r2SCAN meta-GGA run on GaB2NAs2 (P3m1) (remark: without LO-TO splitting) finished: top zone-centre optical mode = 899 cm^-1